Crystal, Symmetry, Case, Functional, Remark, Result
amorphous In-Ga-Zn oxide (In:Ga:Zn = 1:1:4), -, "Zn atom (neighbours O at 1.98, 1.98 and 1.99 Å; nearest metal Ga at 2.90 Å; 1.92 Å from the defect) at an O vacancy holding one H (charge 0; as H on metal; the missing O was bonded to 1 Ga and 2 Zn; nearest metals Ga at 1.8 Å, Zn at 1.9 Å, Zn at 2.1 Å, Zn at 3.2 Å and Zn at 3.2 Å)", LAK on r2SCAN geometries, not checked against measurements; a learned potential made the glass; the isotropic part lacks core polarization; this form is never the stable one in HSE06, ⁶⁷Zn isotropic hf coupling 101 MHz; ⁶⁷Zn hyperfine coupling Axx (smallest-magnitude principal value) 93.0 MHz; principal ⁶⁷Zn hyperfine coupling constant of intermediate magnitude 96.0 MHz; ⁶⁷Zn hyperfine coupling Azz (largest-magnitude principal value) 115 MHz
tetragonal Ni2B, "I4/mcm, no. 140", DFT-r2SCAN optimised crystal structure, LAK + Boltzmann transport with a constant mean free path, not checked against measurements, "transverse orbital magnetoresistance ratio averaged over three axes for field times mean free path of 100 T nm 0.60 %; transverse orbital magnetoresistance ratio averaged over three axes for field times mean free path of 1000 T nm 19 %; longitudinal orbital magnetoresistance Δρ/ρ at Bℓ = 100 T nm, averaged over three axes 0.22 %; longitudinal orbital magnetoresistance Δρ/ρ at Bℓ = 1000 T nm, averaged over three axes 7.9 %"